According to r2SCAN, ZrPr₃Sb₅ (space group P6₃/mcm, No. 193) has a formation energy of -1.13 eV/atom.